DD-r2SCANH with spin-orbit coupling gives CuC3H6S3I (space group #2) a DD-r2SCANH minimum direct gap minus fundamental gap of 0.26 eV.
r2SCAN+rVV10 (on a learned potential's structures, which DFT didn't relax again where its forces were small, with any size correction from that potential's own relaxations) gives BiICl2 (space group #12) a diffusion barrier of chlorine vacancies along the easiest route of 0.24 eV.
r²SCAN predicts that Hf4CoAg (space group #216) has a cell volume per atom of 19 Å³ per atom.
r2SCAN+D4 gives AgBi5Nb4O18 (space group #8) a net magnetic moment μ of 0.0 μ_B/atom.
r²SCAN predicts that the (100) surface of K2MgSnS4 (space group #82) has a surface energy of 0.4 J/m².
r²SCAN predicts that NiFeV4O12 (space group #2) has a cell volume per atom of 11 Å³ per atom.
r²SCAN gives Zr5C3N2 (space group #166) a formation energy from the elements of -1.4 eV atom⁻¹.
vdW-DF-cx gives Zr2TaTe6 (space group #12) a net magnetic moment μ of 0.0 μ_B/atom.
r²SCAN gives U2Ir3Ga (space group #194) a shear modulus of 74 GPa and an elastic modulus of 197 GPa.
r²SCAN predicts that Y2PdGa (space group #11) has a net magnetic moment μ of 0.0 μ_B/atom.
the study of a defect (r2SCAN, against HSE06's band edges) gives an aluminum interstitial defect in Ag2(ClO4)(SCN) (space group #15) an E_f(defect) at EF = (EV + EC)/2 for the most favorable chemical potentials of 7.79 eV and an interstitial formation energy at mid-gap (elemental reference) of 0.48 eV.
r²SCAN gives interstitial Ga in Ni7Pt3 (space group Pmm2) (remark: with one Pt atom pushed out of its site) a volume change on inserting one Ga atom of 19.7 Å^3.
r²SCAN predicts that Zr9S2 (space group #141) has a net magnetic moment μ of 0.0 μ_B/atom.
r²SCAN gives RaPt5Si12 (space group #12) a bulk elastic modulus of 142 GPa.
r²SCAN gives Mg3Pd4Sb (space group #166) a density ρ of 7.87 g/cm3, an energy above the lowest-energy combination of other phases of 6 meV per atom, a cohesive energy of 3.68 eV atom⁻¹ and a DOS at EF of 0.26 per eV per atom.
r²SCAN gives the (010) surface of BaSi (space group Cmcm) a work function of 1.5 eV.
r²SCAN predicts that magnesium orthotitanate (space group #139) has a density ρ of 3.44 g/cm3, an energy above the lowest-energy combination of other phases of 416 meV per atom and a cohesive energy of 5.53 eV atom⁻¹. Experimentally, Mg2TiO4 (cubic, Fd-3m) has a density of 3520 kg/m³.
r²SCAN gives Ag3PSe4 (space group #31) a theoretical bandgap of 0.8 eV.
r2SCAN, harmonic gives TiSnO4 (space group #65) a lowest optical phonon frequency ω_opt(Γ) in r2SCAN (< 0 if imaginary) of -104 cm-1, a highest zone-centre mode frequency from r²SCAN, neglecting LO–TO splitting of 785 cm-1, a lowest phonon frequency at cell-doubling wave vectors from r2SCAN (negative values denote imaginary modes) of -93 cm-1, a wavenumber of the largest imaginary mode at the r²SCAN level (written as negative, 0 if absent) of -104 cm-1 and an ω_max (r2SCAN) of 810 cm-1.
r²SCAN predicts that aluminum sulfide (space group #167) has a r2SCAN electronic dielectric constant of 6.44.
r²SCAN predicts that Cr2AlC MAX phase (space group P63/mmc) has a net magnetic moment μ of 0.0 μ_B/atom.
the study of a defect (r2SCAN, against HSE06's band edges, with one trapped carrier's self-interaction removed) gives a lithium interstitial defect in ordered Sc0.25Al0.75N (space group #8) an E_f(defect) at EF = (EV + EC)/2 for the most favorable chemical potentials of 0.31 eV and an interstitial formation energy at mid-gap (elemental reference) of 0.31 eV.
r²SCAN predicts that the (100) surface of IrPS (space group P213) has a surface energy of 1.7 J/m².
r2SCAN+rVV10 gives HgTaTe2 (space group #166) a cell volume per atom of 28 Å³ per atom.
r2SCAN+rVV10 gives Lu2IrIn (space group Fm-3m) a formation energy from the elements of -0.7 eV atom⁻¹.
the study of a defect (r2SCAN, against HSE06's band edges) gives Fe on Al's site in GaAl2P3 (space group Cc) an E_f(defect) at EF = (EV + EC)/2 for the most favorable chemical potentials of 1.51 eV and a defect formation energy E_f (most stable site, EF at mid-gap, growth conditions favoring the defect) of 1.51 eV.
the study of a defect in DD-RSH-CAM (with r2SCAN+rVV10's lattice and size correction) gives Mg vacancy in MgAl2Se2S2 (space group R-3m) a donor level below the CBM (DD-RSH-CAM) of 2.85 eV, an acceptor charge transition level (CTL) of the defect above EV in DD-RSH-CAM of 1.97 eV and a depth of the deepest CTL from the closest band edge (DD-RSH-CAM functional) of 1.97 eV.
r²SCAN gives Zr4C3Bi (space group #194) a formation energy from the elements of -0.9 eV atom⁻¹.
r²SCAN gives the (11-21) surface of Mg2TiIr3 (space group #164) a surface energy of 2.4 J/m².
r²SCAN predicts that the (211) surface of LuCoB4 (space group #55) (without spin polarization) has a surface energy of 2.3 J/m².
r²SCAN gives the (111) surface of NiRuGa2 (space group #123) (remark: on (111), S next to Ga and Ru, H to Ni and Ru) a final-state energy for H2S dissociation onto adjacent sites (r2SCAN) of -1.14 eV.
r²SCAN gives the (110) surface of Heusler Fe2MnGe (remark: on (110), next to Fe and Mn) a final-state energy for NH3 dissociation onto adjacent sites (r2SCAN) of -1.60 eV.